Calculated properties

* Cu1 Fr1 Li2 Na2 P2 (space group C2/m): PBEsol (remark: doubtful) effective mass of electrons 0.35 m₀
* Al3 Mo4 (space group I4/mmm), neutral vacant Mo site (Va_Mo) (next to 5 Al and 9 Mo), supercell size: 35 atoms, chemical potential limit: Al-rich: PET-MAD-S 1.6 (machine-learned potential) defect formation energy 2.35 eV
* Hf3 S1 Se2 Te3, free-standing 2D crystal: PBEsol electron work function 4.81 eV
* C15 NbCr2 (space group Fd-3m): r²SCAN-L D(E) averaged from about 0.4 eV below to about 0.4 eV above EF 1.122 states/eV per atom
* I6 Mn2 Pb1 (space group C2/m), free-standing 2D crystal, 1-layer slab: r²SCAN+D3(BJ) VBM depth below vacuum 6.13 eV
* La1 Ni3 Zn2, (110)-oriented film, ca. 12 Å thick, in the ordered crystal's own setting, outermost Ni sites occupied by Cu: HSE06 D(E) averaged from about 0.2 eV below to about 0.2 eV above EF 0.286 states/eV per atom
* cotunnite-type europium(II) chloride, neutral Li interstitial (Li_i), 24-atom simulation cell: DD-r²SCANH calculated largest eigenvalue gap in the neighborhood of the Fermi level 2.198 eV, calculated highest occupied to lowest unoccupied eigenvalue gap 1.049 eV, M_tot per cell 57 μB, largest local magnetic moment (spin contribution) 7.039 μB
* Au2 Pd7 (space group C2/m): EAM (force field) mean atomic volume 15.2 Å³ per atom
* Ag1 Cl3 Co1, free-standing 2D crystal: HSEsol VBM depth below vacuum 7.41 eV
* delafossite YCuO2 (space group R-3m), Rh substituting for Cu, 1 in 7: PBEsol+SOC (remark: doubtful: the moment doesn't fit the electron count, so bands are partly filled on this k-mesh) M_tot per cell 1.895 μB, largest local magnetic moment (spin contribution) 1.443 μB, largest absolute orbital contribution to an atom's magnetic moment 0.081 μB
* K3Cl2I (space group P-3m1), (11-20) surface, 4.6 Å film: N12-SX VBM depth below vacuum 6.02 eV
* Ag2 Al1 Y3 (space group P4/mmm), (110) surface plane, 5.0 Å thick film: SOGGA D(E) averaged from about 0.2 eV below to about 0.2 eV above EF 1.387 states/eV per atom